| formula | symmetry | system | method | remark | largest atomic spin magnetic moment [μB] | lab value |
|---|---|---|---|---|---|---|
| Ni2H | R-3m | in the ferromagnetic phase | DFT (LDA) | - | 0.119 | - |
| Li2MnNiO3 | P212121 | - | DFT-r2SCAN | - | 4.330 | - |
| Na3Li3CoO4 | P6_3mc | - | PBE+U | - | 2.580 | - |
| SrCaTiMnO6 | Pmmm | - | DFT-PBEsol | - | 2.292 | - |
| Li7Mn4IrO12 | C2 | - | DFT-HSE06 | - | 3.703 | - |
| Cs3CrGe2O7 | C2/c | - | DFT-r2SCAN | - | 2.820 | - |
| MnNi3 | P4/mmm | +1.6% [001] uniaxial strain | DFT-r2SCAN | doubtful: differences from other cells or methods may come from unequal k-meshes, smearings or other settings | 3.434 | unstrained MnNi3 (Pm-3m): ordered moment 3.2 μB (for Mn, ordered alloy) |
| NiV2O6 | P-1 | - | vdW-DF-C09 | - | 1.381 | - |